Simulation summary

Within DFT-HSE06, a neutral Mn-on-Ge antisite in Mn6BGe2 (P31m) (27-atom cell) is found to have an electronic density of states near the Fermi level (within about 0.4 eV) of 0.329 states/eV per atom, an electron spin polarization in an energy window around EF of -51.81 %, a M_tot per cell of 66.48 μ_B and a largest on-site spin moment of 4.038 μ_B.

Within DFT-r2SCAN, a sulfur atom occupying a nitrogen lattice site (S_N) in Ga2Ti3N (P4132) (1 out of 4) is found to have an electronic density of states near the Fermi level (within about 0.4 eV) of 0.597 states/eV per atom.

A neutral N vacancy (site 3 of 3) in Hf4ZrC2N3 (I4mm) (50-atom cell) was studied in DFT-HSE06, where its electronic density of states near the Fermi level (within about 0.4 eV) equals 0.206 states/eV per atom.

Sc3AsS2 (Immm) was studied in DFT-HSE06, where its electronic density of states near the Fermi level (within about 0.4 eV) equals 0.365 states/eV per atom.

Within DFT-r2SCAN, a titanium atom occupying a silicon lattice site (Ti_Si) in α-FeSi2 (1 out of 16) is found to have an electronic density of states near the Fermi level (within about 0.4 eV) of 0.398 states/eV per atom.

Within DFT (LDA), orthorhombic Cr2B is found to have an electronic density of states near the Fermi level (within about 0.4 eV) of 0.826 states/eV per atom.

Within vdW-DF2, a neutral barium monovacancy (V_Ba) in PtBaP2 (P2/m) (32-atom host supercell) is found to have an electronic density of states near the Fermi level (within about 0.4 eV) of 0.286 states/eV per atom.

Within DFT-r2SCAN, MgSr2Ba6 (Cm) is found to have an electronic density of states near the Fermi level (within about 0.4 eV) of 1.335 states/eV per atom and an enthalpy of mixing ΔH_mix from the I4/mmm end members Ba8Mg and Sr8Mg of 3.228 meV/atom.

Cd substituting for Y (next to 1 Sn and 5 Te) in Y4SnTe4 (C2/m) (8.33% Cd) was studied in DFT (LDA), where its electronic density of states near the Fermi level (within about 0.4 eV) equals 0.222 states/eV per atom.

GaIn3Rh3 (R-3m) was studied in HSEsol, where its electronic density of states near the Fermi level (within about 0.4 eV) equals 0.406 states/eV per atom.

Within r²SCAN+rVV10, a zinc atom occupying a nickel lattice site (Zn_Ni) in γ′-AlNi3 (1 out of 24) is found to have an electronic density of states near the Fermi level (within about 0.4 eV) of 0.605 states/eV per atom, an electron spin polarization in an energy window around EF of -45.35 %, a M_tot per cell of 5.551 μ_B and a largest on-site spin moment of 0.388 μ_B.

A phosphorus atom occupying a nitrogen lattice site (P_N) (3-fold site) in hexagonal W2N3 (1 out of 24) was studied in DFT (LDA), where its electronic density of states near the Fermi level (within about 0.4 eV) equals 0.374 states/eV per atom.

Within DFT-HSE06, BaPd2Sb2 (P4/nmm) is found to have an electronic density of states near the Fermi level (within about 0.4 eV) of 0.432 states/eV per atom.

Within DFT (LDA), Rh2Pt (P-3m1) is found to have an electronic density of states near the Fermi level (within about 0.4 eV) of 1.537 states/eV per atom.

rhombohedral V2O3 was studied in DFT-r2SCAN, where its electronic density of states near the Fermi level (within about 0.4 eV) equals 0.479 states/eV per atom, its electron spin polarization in an energy window around EF equals 99.14 % and its largest on-site spin moment equals 1.660 μ_B. When it is measured, the ordered moment is 1.2 μB (for V).

Within DFT-PBEsol, a tantalum atom occupying a hafnium lattice site (Ta_Hf) (14-fold site) in CoHf6P2 (P31m) (1 out of 18) is found to have an electronic density of states near the Fermi level (within about 0.4 eV) of 0.694 states/eV per atom.

Within r²SCAN+D4, an oxygen atom occupying a nitrogen lattice site (O_N) (site 4 of 5) in Ga3In3N5As (Cm) (1 out of 15) is found to have an electronic density of states near the Fermi level (within about 0.4 eV) of 0.050 states/eV per atom.

Zn3NiRh2 (P-3m1) was studied in HISS, where its electronic density of states near the Fermi level (within about 0.4 eV) equals 0.255 states/eV per atom.

RuMo3N4 (P-6m2) was studied in v2-sregTM, where its electronic density of states near the Fermi level (within about 0.4 eV) equals 0.564 states/eV per atom.

A neutral Pd-on-Sc antisite in Sc2PtPd (Fm-3m) (32-atom cell) was studied in DFT (LDA), where its electronic density of states near the Fermi level (within about 0.4 eV) equals 0.620 states/eV per atom.

Within DFT-PBEsol, a zirconium atom occupying a tantalum lattice site (Zr_Ta) (site 2 of 3) in W2Nb3Ta3C4 (P3m1) (1 out of 12) is found to have an electronic density of states near the Fermi level (within about 0.4 eV) of 0.402 states/eV per atom.

Within DFT-HSE06, a selenium atom occupying a phosphorus lattice site (Se_P) in ordered InP0.5Sb0.5 (P3m1) (1 out of 9) is found to have an electronic density of states near the Fermi level (within about 0.4 eV) of 0.119 states/eV per atom.

A neutral tantalum interstitial (Ta_i) in TaYGe (I4/mmm) (30-atom host supercell) was studied in DFT-PBEsol, where its electronic density of states near the Fermi level (within about 0.4 eV) equals 0.703 states/eV per atom.

Within DFT-HSE06, a neutral C vacancy (next to 6 Ti) in Ti3CrC4 (R-3m) (32-atom cell) is found to have an electronic density of states near the Fermi level (within about 0.4 eV) of 0.218 states/eV per atom, an electron spin polarization in an energy window around EF of 33.79 %, a M_tot per cell of 8.144 μ_B and a largest on-site spin moment of 2.218 μ_B.

A tantalum atom occupying a niobium lattice site (Ta_Nb) in IrNb3 (Pm-3n) (1 out of 24) was studied in DFT-r2SCAN, where its electronic density of states near the Fermi level (within about 0.4 eV) equals 0.685 states/eV per atom.

Al6Rh6SiGe2 (R-3) was studied in r²SCAN+D3(BJ)-ATM, where its electronic density of states near the Fermi level (within about 0.4 eV) equals 0.381 states/eV per atom.

Within DFT-r2SCAN, SnAgGeSe4 (C2) is found to have an electronic density of states near the Fermi level (within about 0.4 eV) of 0.363 states/eV per atom.

Within HISS, a carbon atom occupying a nitrogen lattice site (C_N) in ZrScN (P3m1) (1 out of 9) is found to have an electronic density of states near the Fermi level (within about 0.4 eV) of 0.464 states/eV per atom.

Within SCAN+rVV10, Pd13Al9 (P-3m1) is found to have an electronic density of states near the Fermi level (within about 0.4 eV) of 0.299 states/eV per atom.

Within DFT-HSE06, Ta3HfC3 (R3m) is found to have an electronic density of states near the Fermi level (within about 0.4 eV) of 0.320 states/eV per atom.

ordered Zr2Ga0.5Al0.5 (P4/mcc) was studied in DFT-HSE06, where its electronic density of states near the Fermi level (within about 0.4 eV) equals 0.850 states/eV per atom.

Within DFT-r2SCAN, Sc4Ir2In (R-3m) is found to have an electronic density of states near the Fermi level (within about 0.4 eV) of 0.522 states/eV per atom.